DFT results

HfO2 in the antipolar Pbca structure, dual-substituted on the cation sublattice with 6.25% Mg and 12.5% Nb, stress-free, one quasi-random Hf26Nb4Mg2O64 cell by r2SCAN+rVV10 → volume per cation site 32.48 Å³
Tb-doped antipolar orthorhombic Pbca HfO2 with 6.25% Tb on the cation sites and 1.56% charge-compensating O vacancies on the O sites, stress-free, one quasi-random Hf30Tb2O63 cell by r2SCAN+rVV10 → volume per cation site 33.38 Å³